r2SCAN+rVV10 gives monoclinic K2PaI2Br4 (space group C2/m) an electron mass (at 19° from the normal to the bc plane) of 6.2 m_e, an electron mass (along b) of 12 m_e and an electron mass (at 19° from c) of 18 m_e.
r²SCAN gives monoclinic Y3Pt3Ga8 (space group C2/m) a volume of 18 Å³ per atom.
r2SCAN+U predicts that orthorhombic KEuMnO3 (space group Cmcm) has a mean electron effective mass of 11.00 electron masses.
r²SCAN gives triclinic MnGa2Se3S (space group P1) a Neel temperature of 15 K, a mean field temperature of 22 K, a Curie Weiss temperature of -39 K, a magnon bandwidth of 3.1 meV, a fastest magnon speed of 2.5 km/s and a slowest magnon speed of 0.35 km/s.
r²SCAN gives MnFe3As4 (space group Pm) an elastic constant (C44) of 69.2 GPa, an elastic constant (C55) of 88.6 GPa, an elastic constant (C66) of 91.9 GPa, an elastic constant (C15) of -0.5 GPa, an elastic constant (C25) of 0.8 GPa and an elastic constant (C35) of -1.5 GPa.
r²SCAN gives tetragonal Mn2FeAl (space group P4mm) a wavelength (dip in reflectance) of 510 nm and a reflectance (dip in reflectance) of 50 %.
r²SCAN predicts that TaVRhPt (space group Pmmm) has a states at the Fermi level of 0.56 per eV per atom.
r²SCAN predicts that tetragonal Pr2Ni2In (space group P4/mbm) (remark: metallic, and in good metals electrons carry most of the heat) has an electronic thermal conductivity by Wiedemann Franz at 300 K of 15 W/(m K), a bulk over shear modulus of 2.38, a longitudinal sound speed of 3.85 km/s, a transverse sound speed of 2.00 km/s, a mean sound speed of 2.24 km/s, a Debye temperature of 238 K and a minimum lattice thermal conductivity of 0.56 W/(m K).